Computed values

optB88-vdW//r2SCAN+rVV10 gives the reaction Hf(NMe2)4 → HfC8H24N4(H)* (in which the surface's O-H bond parts, with what it took from the surface in brackets; Hf(NMe2)4 = tetrakis(dimethylamido)hafnium) at a full inhibitor layer of 1-hexyne (bound by BuCCH + OH* → C6H9* + H2O; 5.0 per nm²) on amorphous HfO2 with 6.7×10¹⁴ OH/cm² (lateral cell area: 1.19 nm²) (remark: not checked against measurements; a higher saddle may lie on the way; an unconfirmed saddle; one patch of a glass that a learned potential made; the inhibitors move aside, over an unknown barrier) a transition-state energy relative to the separated reactants of 1.80 eV and a transition-state energy relative to the adsorbed state of 2.86 eV. transition-state theory on r2SCAN+rVV10 gives the reaction [C5H7O2]* + MoF6 → F* + [C5H7O2]MoF5* at a full inhibitor layer of acetylacetone (enol) (bound by Hacac → C5H7O2* + ½ H2; 3.4 per nm²) on bare TiN(100) (1.78 nm² cell, gas at 10 Pa) (remark: not checked against measurements; each molecule is taken to wait as the bound ion; from a constrained structure, not a true saddle; its electronic state is in doubt; the adsorbed precursor is ionized, so this holds only at about one per cell; the final products' energy is unknown; with estimated vibrations) a log10(net TOF / s⁻¹) at 250 °C, without competing reactions of -16.4, a log10(net TOF / s⁻¹) at 400 °C, without competing reactions of -10.3 and a log10(net TOF / s⁻¹) at 550 °C, without competing reactions of -6.5. r2SCAN+rVV10 predicts that the reaction HfCp(NMe2)3 → C11H22HfN3* + H* (by C-H scission; HfCp(NMe2)3 = (cyclopentadienyl)tris(dimethylamido)hafnium) at a full inhibitor layer of butanethiol (bound by BuSH → C4H9S* + ½ H2; 6.1 per nm²) on clean W(110) (lateral cell area: 1.48 nm²) (remark: not checked against measurements; from a constrained structure, not a true saddle) has a transition-state energy relative to the separated reactants of 8.25 eV, a transition-state energy relative to the adsorbed state of 8.78 eV and a ΔETS = ETS(with inhibitor) − ETS(without inhibitor), best site on each surface of 11.46 eV.